Simulation summary

GaBAsSb (Pmm2) was studied in PET-OMAD-S (machine-learned potential), where its shear modulus (Hill average) equals 41.93 GPa, its Young's modulus (Hill average) equals 106.9 GPa, its Poisson's ratio (Hill average) equals 0.275, its Vickers hardness (empirical estimate) equals 6.331 GPa, its longitudinal speed of sound in a polycrystal equals 4.859 km/s and its transverse speed of sound in a polycrystal equals 2.708 km/s. Within r²SCAN+D3(BJ), Al2Si2O7 (C2/m) is found to have a formation energy of -3.1 eV per atom. Experimentally, Al2Si2O7 (metakaolinite) has a formation enthalpy of -3341 kJ/mol (298 K). cubic GeTe (Fm-3m) was studied in HISS, where its calculated band gap equals 0.8 eV. When GeTe (amorphous) is measured, the optical gap is 0.7 eV (298 K, Tauc gap). CdY4Zn2Al (R-3m) was studied in PET-OMAD-S (machine-learned potential) (remark: without LO-TO splitting), where its highest zone-center phonon equals 252 cm⁻¹.